DFT results

formula	symmetry	system	functional	remark	result
Ni(dmap)2 adsorbed on Al-terminated NiAl(100)	-	dmap: 1-dimethylamino-2-propoxide	r²SCAN+rVV10//rev-vdW-DF2	the same calculation in rev-vdW-DF2 missed its lab check on binding energies; a bond is so stretched that an adsorbate may be little more than its pieces	G_ads (harmonic), 10 Pa, 200 °C -4.44 eV; G_ads (harmonic), 10 Pa, 300 °C -4.14 eV; G_ads (harmonic), 10 Pa, 400 °C -3.85 eV
gas-phase dissociative electron attachment e⁻ + AsMe2(NHtBu) → AsMe(NHtBu) + CH3⁻	-	-	PBE0-D3(BJ)//ωB97X-D3(BJ)	not checked against measurements	thermodynamic threshold (T = 0 K) 2.61 eV
wurtzite Al0.67Sc0.33N with Zn on 4.17% of the cation sites and Si on 4.17% of the cation sites	-	stress-free, one quasi-random Al28Sc16Si2Zn2N48 cell, lowest unconstrained path found for polarization reversal in 48 formula units	r2SCAN meta-GGA	not checked against measurements	activation barrier for ferroelectric switching 65.5 meV per formula unit
amorphous In-Ga-Zn oxide (In:Ga:Zn = 2:1:3)	-	O atom (neighbours Ga at 1.86 Å (which has 4 O), Zn at 1.98 Å (4 O), Zn at 2.06 Å (4 O), In at 2.25 Å (6 O)), defect-free, quenched sample 6, 1 eV broadening, energy scale calibrated to ZnO's measured peak	r²SCAN with a full core hole	such values missed their lab check; a learned potential made the glass	photon energy at which the O K-edge absorption cross section first reaches 0.25 Mb 532.59 eV; centre of gravity of the oxygen K-edge X-ray absorption spectrum over 528–548 eV 538.39 eV; O K-edge XANES peak energy (peak 1 of 3) 535.3 eV; O K-edge absorption peak energy (2nd of 3 peaks) 538.4 eV; photon energy at the 3rd of 3 O K-edge absorption maxima 543.6 eV
hydroxylated monoclinic HfO2(001), with 7.6 bridging OH per nm²	-	band of the O-H stretch of weakly hydrogen-bonded OH bonded to two Hf (one mode per cell) at the reacting site before the step O-H* + O-HfCl3* → (O)2HfCl2* + HCl (earlier: HfCl4 binds at O-H and loses Cl as HCl; one surface proton had also moved), 1.1 nm² cell	r²SCAN+rVV10	not checked against measurements	infrared intensity per cell for polarization perpendicular to the surface 39 km/mol
amorphous SiO2 with 4.1 OH per nm²	-	band of the Si-O stretch of OH bonded to Si (2 modes per cell) at the reacting site before the step O-H* + (O)2Hf(NEtMe)2* → (O)3Hf(NEtMe)* + HNEtMe (earlier: Hf(NEtMe)4 binds at O-H and loses NEtMe as HNEtMe, then the grafted group loses NEtMe as HNEtMe to another O-H), 1.5 nm² cell	r²SCAN+rVV10	one small patch, and a learned potential made the glass	mean bond length ⟨r⟩ of the stretching bonds 1.600 angstrom; Cartesian force constant of the bonded pair projected onto the bond axis 31.1 eV/Å²; assigned motion's contribution to the vibrational band 31 %
(111) face of bare silver	-	ordered monolayer of the sulfonic acid C8H18O3S (R-SO3H → RSO3* + ½ H2, R = octyl), surface density 3.97 molecules per nm², 2 in each cell	optB88-vdW on rev-vdW-DF2 geometries	this kind of calculation missed its lab check; such changes were mostly too negative; noisy by about 0.05 eV	change in work function after coating (Δφ) -0.99 eV
inward migration of H at the Al3Ti(110) surface with Al termination	-	most weakly bound H adatom at a coverage of 10.0 atoms/nm² (7 per cell), the rest remaining adsorbed, from its most stable surface site to its most stable subsurface site within 2.15 Å of the surface	BEEF-vdW on rescaled rev-vdW-DF2 geometries	not checked against measurements	overall ΔE‡ (no ZPE correction) 0.48 eV
clean (110) surface of molybdenum	-	C atom (bonded to H and 2 C, and to 3 Mo of the surface) of intact adsorbed HfCp2Me2, adsorbate coverage of 0.89 per nm²	RPBE ΔSCF on r²SCAN+rVV10 geometries	not checked against measurements; partly dissociated, with a bond stretched by over 18%; at best metastable, as a reacted form is lower	core-level C 1s binding-energy shift (relative to C bonded to H, 2 C and Hf in gaseous HfCp2Me2, after adding the adsorbate-free surface's work function) -0.72 eV
the reaction Ru(EtCp)2* → Ru(cyclo[C(CHCH3)CHCHCHCH])(EtCp)* + H* on Ru(0001) precovered with 3.8 CO per nm²	-	1.59 nm² cell	RPBE//rev-vdW-DF2	any barrier to entering the layer is left out	apparent activation energy relative to the gas-phase reactant 1.36 eV
monoclinic ZrO2	#14	arsenic substitutional on oxygen, Wyckoff position 4e, coordinated by 3 Zr and 1 O at an average distance of 2.21 Å	HSE06 hybrid DFT	-	d_min(As–O), q = +7 1.74 angstrom; As off-site displacement, q = +7 1.83 angstrom
Cu	#225	Mg solute atom at the (100) surface, unreconstructed vicinal (9 -1 1) surface, steps along [011], terrace width 11.4 Å, one Mg per 7.6 Å of step length, Mg adatom attached to the step	DFT (PBEsol)	converged only to about 0.04 eV	change in work function (Φ − Φ_clean) -0.50 eV
As dangling-bond centre with one As, one Ga and one In neighbour near the interface of Al2O3 and As-terminated In0.5Ga0.5As(001)	-	1.4 Å into the In0.5Ga0.5As from interface 2, the lower As-terminated (001) face of In0.5Ga0.5As against Al2O3, total charge 0, reaction: among the atoms of As-Cl + H2O, a step that breaks As-Cl, Al-O, Al-O and O-H and forms As-O, O-H, O-Al, Al-Cl and Al-O	r2SCAN meta-GGA	one path at one site in one model; an end point may not be fully relaxed; the path dips below its start; not checked against measurements	ΔE = E_final − E_initial 1.36 eV
4H-SiC(0001), with one OH on each top Si atom	-	those unreacted O-H bonds that were held in place (3 per cell) around the step O-H* + MoO2Cl2 → O-MoO2Cl* + HCl, 1.0 nm² cell	finite-field PBEsol	not checked against measurements; an idealized termination; each bond is taken as a local mode	sum of the infrared intensities of their stretching vibrations before the step, for light polarized along the surface normal 21 km/mol
reaction of WOF4 with HBr to form WOBrF3 and HF in the gas phase	-	-	ωB97X-D3(BJ)	-	molar reaction entropy Δ_rS at T = 298 K and p = 1 bar 8.8 J/(mol K); zero-point vibrational energy contribution to the heat of reaction 4.4 kJ/mol
amorphous InGaZnO4 with 6.9 OH per nm²	-	C atom (bonded to 3 H and N; one of 6 alike) of intact adsorbed Ga(NMe2)3, coverage 0.86 per nm²	r²SCAN ΔSCF on r²SCAN+rVV10 geometries	its lab check passed, but had no case like this; one small patch, and a learned potential made the glass; the surface is metastable, as it has a lower form; a bond of the surface opens	C 1s binding energy (referenced to the vacuum level of the adsorbate-free surface, calibrated to one measured line) 290.68 eV
amorphous In-Ga-Zn oxide (In:Ga:Zn = 2:1:2)	-	O atom (bonded to 2 In and 1 Zn; to 2 In, 1 Ga and 1 Zn without the defect; 2.93 Å from the defect) at an O vacancy (charge 0; the missing O was bonded to 2 Ga and 1 Zn; nearest metals Ga at 1.3 Å, Zn at 1.9 Å, Ga at 2.7 Å, Zn at 2.8 Å and In at 3.4 Å)	r2SCAN meta-GGA	such values missed their lab check; a learned potential made the glass; includes a lasting rearrangement of the glass	¹⁷O quadrupolar coupling constant C_Q 4.85 MHz; quadrupole asymmetry parameter η 0.37
hydroxylated α-phase Al2O3(0001) at 15.3 bridging OH per nm²	-	reaction O-H* + SiHMe(OEt)2 → O-SiHMe(OEt)* + EtOH (first ligand exchange), 1.37 nm² supercell	r²SCAN+rVV10	not checked against measurements	energy of adsorption of the unreacted species (exothermic taken as negative) -0.95 eV; reaction energy from separated reactants to separated products -0.24 eV; net energy change from isolated reactants to isolated products at the most favorable site examined -0.46 eV; reaction energy from isolated reactants to adsorbed products (before desorption) -1.06 eV; desorption energy of the gas-phase product 0.81 eV
an N vacancy with added H near the interface of SiO2 on GaN(1-100)	-	0.5 Å into the GaN from interface 1	HSE06 hybrid DFT	one site in one model; the passivant doesn't stay bonded at the defect; includes a wider rearrangement of the stack; its depth differs with its charge; this method missed its lab check	(+4/+2) charge transition level above the VBM of GaN 0.95 eV
MoN	#62	boron in an interstitial position, B_N plus the kicked-out N atom, p_B2H6 = p_H2 = 1 bar, competing compounds not considered	r2SCAN meta-GGA	not checked against measurements; the defect's cell may have distorted, which slightly raises its energy	log₁₀ solubility of B (B/host atomic ratio) at 100 °C -40.1; log₁₀ solubility of B (B/host atomic ratio) at 400 °C -20.0; log₁₀ solubility of B (B/host atomic ratio) at 800 °C -10.5
second transition state in the aqueous cleavage of the Si-Si bond of SiH2(NH2)-SiH3 (a cluster model of silicon-rich nitride) by HF2⁻	-	3 further explicit waters, etchant at 1 mol/L, associative path; at this point: Si-F forms	ωB97M-V/SMD//B3LYP-D4	-	Si-Si Wiberg bond order (bond to the leaving group) 0.89; q_IAO(central Si) 0.94 e; q_IAO(leaving Si) 0.29 e; WBI of the forming Si–F bond 0.18
amorphous InZnO_x (In/Zn = 1/2)	-	O atom (bonded to 2 In and 2 Zn; 3.13 Å from the defect) at an O vacancy with one H 2.4 Å away (charge -1; as H on metal; the missing O was bonded to 2 In and 2 Zn; the metals nearest to the vacant site are In at 1.8 Å, Zn at 2.2 Å, In at 2.4 Å, Zn at 2.4 Å and Zn at 3.5 Å)	HSE06 on r²SCAN geometries	such values missed their lab check; a learned potential made the glass; it may ionize in a larger cell; metals trap two of the electrons, and in HSE06 such forms are almost never as stable as charge +1	¹⁷O quadrupolar coupling constant C_Q 2.03 MHz
the reaction Zr(CH3)F3* + H* → ZrF3* + CH4* on Al-terminated D023-ZrAl3(110)	-	-	rev-vdW-DF2	this method missed its lab check; the saddle is only one stage's, and another may be higher; DFT didn't follow the whole path	E_act vs. separately adsorbed reactants 0.91 eV
amorphous Ga-Zn oxide (Ga:Zn = 1:1)	-	Ga atom (bonded to 4 O; 3.91 Å from the defect) at an O vacancy holding one H (charge +1; as H on metal; the missing O was bonded to 2 Ga and 1 Zn; nearest metals Ga at 1.8 Å, Zn at 2.0 Å, Ga at 3.1 Å, Ga at 3.5 Å and Zn at 3.6 Å)	LAK on r²SCAN geometries	such values missed their lab check; a learned potential made the glass	⁷¹Ga quadrupole coupling C_Q (eQV_zz/h) 24.6 MHz
HfO2/Si(001)	-	O atom (bonded to 3 Hf at 2.03 to 2.14 Å; 2.8 Å from the defect's centre; 7.2 Å into the amorphous HfO2 from the interface) at an O vacancy (charge 0; 6.6 Å into the amorphous HfO2 from the interface) in a stack	HSE06 ΔSCF	atoms' shifts narrowly missed their lab check; one small model of the interface	E_B − ⟨E_B⟩ for O 1s (average taken inside the amorphous HfO2 without the defect) -0.31 eV
rutile SnO2	-	gallium substitutional on tin next to a vacancy on the oxygen sublattice, charge +2, spin 1/2, about Cs symmetry, nucleus: Sn with 6 O at 2.02 to 2.21 Å, 2.21 Å from the atom with the most spin	HSE06 hybrid DFT	-	atomic spin population (Voronoi partitioning) -0.006 electrons; PAW-sphere s spin population of the atom -0.003 electrons; p-projected spin magnetization within the atom's PAW sphere -0.006 electrons; atomic d spin population ρ_d (PAW sphere) -0.002 electrons; N_f↑ − N_f↓ in the atom's PAW sphere 0.001 electrons
pristine p(2×2)-reconstructed Ge(100) with buckled dimers	-	Cl atom (in Cl5Si2; bonded to Si; Cl-Si 2.07 Å; one of 4 alike) of reacted Si2Cl6 (split into Cl5Si2 (on Ge) and Cl (on Ge)), adsorbate coverage of 0.78 per nm²	r²SCAN ΔSCF on r²SCAN+rVV10 geometries	not checked against measurements; other products may be lower	Cl 2p3/2 core-electron binding energy shift (ΔCEBE) relative to Cl bound to Si in an isolated Si2Cl6 molecule -1.95 eV; initial-state contribution to the Cl 2p3/2 core-level shift relative to Cl bonded to Si in gas-phase Si2Cl6 -0.15 eV; Cl 2p3/2 core-level shift minus its initial-state part, relative to Cl bonded to Si in gas-phase Si2Cl6 -1.80 eV
amorphous In-Ga-Zn oxide (In:Ga:Zn = 1:3:6)	-	Zn atom (bonded to 4 O; 3.29 Å from the defect) at an O vacancy (charge +2; the missing O was bonded to 2 Ga and 1 Zn; nearest metals Ga at 1.6 Å, Ga at 2.0 Å, Zn at 2.4 Å, Ga at 3.3 Å and Zn at 3.3 Å)	HSE06 on r²SCAN geometries	such values missed their lab check; a learned potential made the glass; includes a lasting rearrangement of the glass	nuclear quadrupole coupling constant C_Q of ⁶⁷Zn 30.7 MHz
amorphous oxide with a metal composition of In:Ga:Zn = 1:4:1	-	O atom (bonded to 2 Ga and 2 Zn at 1.87 to 2.39 Å), pristine structure from quench run 8	r²SCAN with semicore states	such values missed their lab check; a learned potential made the glass	¹⁷O quadrupolar coupling constant C_Q 4.51 MHz
N vacancy at the 180° domain wall on (11-20) in wurtzite GaN	-	armchair IDB, q = +1, 114 Å² of boundary per defect	PBEsol on r²SCAN+rVV10 geometries	not checked against measurements; uncorrected for its images' field, which can attract the wall	E_b to the domain wall (positive if attractive) 0.282 eV; defect energy offset between the two domains, magnitude 0.000 eV
clean (0001) surface of β-Si3N4	-	N atom (in C6H18N3Ti; bonded to 2 C and Ti, and to Si of the surface; one of 2 alike) of reacted Ti(NMe2)4 (split into C6H18N3Ti (on N and Si) and C2H6N (on Si)), adsorbate coverage of 0.67 per nm²	r²SCAN on r²SCAN+rVV10 geometries	the surface is metastable, as it has a lower form; other products may be lower	net Bader charge of the nitrogen atom in the ground state -1.48 e; Bader charge of N with the core hole (hole charge included) -1.31 e; increase in the adsorbate's Bader electron population with the core hole (an overestimate of the charge transfer) 0.24; range of initial-state N 1s core-level shifts among like atoms (max − min) 0.13 eV
bare Rh(111)	-	reaction OMe* → H2C=O* + H* (ligand's decomposition on a metal; following MeOH → OMe* + H), 0.99 nm² cell	rev-vdW-DF2//r²SCAN+rVV10	not checked against measurements; its electronic state is in doubt; r2SCAN+rVV10's magnetism here may be an artefact	reaction energy -0.10 eV